Simulation summary

We ran PBE0-D3(BJ)/SMD//B3LYP-D4 on Si–O bond cleavage in SiF3-OGa(OH)2(H2O) (gallium silicate cluster model) by HF2⁻ in aqueous solution (3 further explicit waters, etchant at 1 mol/L, associative path) (remark: this method missed its lab check; in ωB97M-V/SMD it lies below a neighboring minimum, so is no barrier from that side; includes the metal's uptake of water; the metal may hold too few waters; forms with a further bridge, which can be much lower, were left out) and found that its ΔG(TS2, 2 H transfers) vs. separated reactants at 25 °C is -31.3 kJ mol⁻¹ and its Gibbs free energy change at 25 °C from the separated reactants to transition state 4 (in which 3 H transfers occur) is -16.8 kJ mol⁻¹.

When the aqueous Si(GeH3)(OH)2-GeH3 + OH⁻ reaction (Si–Ge cleavage, SiGe cluster model) (2 further explicit waters, etchant at 1 mol/L, associative path) is calculated with PBE0-D3(BJ)/SMD//B3LYP-D4 (remark: this method missed its lab check; in ωB97M-V/SMD it lies below a neighboring minimum, so is no barrier from that side), the Gibbs energy of the Si–Ge cleavage transition state (TS2) at 25 °C measured from the reactants at infinite separation is -5.4 kJ mol⁻¹.

When Ge–O bond rupture upon OH⁻ attack on the Ge-silicate model compound GeF3-OSi(OH)3 in aqueous media (3 further explicit waters, etchant at 1 mol/L, associative path) is calculated with ωB97M-V/SMD//B3LYP-D4 (remark: this method missed its lab check; in ωB97M-V/SMD it lies below a neighboring minimum, so is no barrier from that side), the ΔG(TS2, 2 H transfers) vs. separated reactants at 25 °C is -66.5 kJ mol⁻¹, the Gibbs free energy change at 25 °C from the separated reactants to transition state 4 (in which 2 H transfers occur) is -98.8 kJ mol⁻¹ and the G(TS5) − G(separated reactants) for H transfer at 25 °C is -103.8 kJ mol⁻¹.

When HF attack on a SiH2(GeH3)-GeH3 cluster representing SiGe with Si–Ge bond rupture in aqueous medium (4 further explicit waters, etchant at 1 mol/L, associative path) is calculated with r2SCAN-D4/SMD//B3LYP-D4 (remark: this method missed its lab check; in ωB97M-V/SMD it lies below a neighboring minimum, so is no barrier from that side), the Gibbs energy of the Si–Ge cleavage transition state (TS2) at 25 °C measured from the reactants at infinite separation is 88.9 kJ mol⁻¹ and the ΔG(TS3, H transfer) vs. separated reactants at 25 °C is 84.9 kJ mol⁻¹.

We ran r2SCAN-D4/SMD//B3LYP-D4 on the aqueous Si(OH)3-F + H2O reaction (Si-F cleavage) (2 further explicit waters, in pure water, associative path) (remark: this method missed its lab check; in ωB97M-V/SMD it lies below a neighboring minimum, so is no barrier from that side) and found that its ΔG(TS2, 2 H transfers) vs. separated reactants at 25 °C is 46.9 kJ mol⁻¹.

We ran LC-ωPBE-D3(BJ)/SMD//B3LYP-D4 on the cleavage of the Si–Ge bond by aqueous F⁻ in the Si(GeH3)(OH)2-GeH3 cluster model of SiGe (no further explicit waters, etchant at 1 mol/L, associative path) (remark: this method missed its lab check; in ωB97M-V/SMD it lies below a neighboring minimum, so is no barrier from that side; with so few waters the separated reactants lie too high, so the etchant seems too reactive) and found that its Gibbs energy of the Si–Ge cleavage transition state (TS2) at 25 °C measured from the reactants at infinite separation is -34.1 kJ mol⁻¹.

When hydrolytic Si–N scission mediated by aqueous H3PO4 in a Si(NH2)3-NH2 cluster representing silicon nitride (3 further explicit waters, etchant at 1 mol/L, associative path) is calculated with LC-ωPBE-D3(BJ)/SMD//B3LYP-D4 (remark: this method missed its lab check; in ωB97M-V/SMD it lies below a neighboring minimum, so is no barrier from that side), the ΔG(TS2, 2 H transfers) vs. separated reactants at 25 °C is -29.0 kJ mol⁻¹.

When Ge–Si bond cleavage in Ge(SiH3)2(OH)-SiH3 (SiGe cluster model) by OH⁻ and N(CH3)4⁺ in aqueous solution (3 further explicit waters, etchant at 1 mol/L, its parts already together, associative path) is calculated with LC-ωPBE-D3(BJ)/SMD//B3LYP-D4 (remark: this method missed its lab check; no saddle was found, so a constrained structure stands in for it), the Gibbs energy of the Ge–Si cleavage transition state (TS2) at 25 °C measured from the reactants at infinite separation is 95.2 kJ mol⁻¹.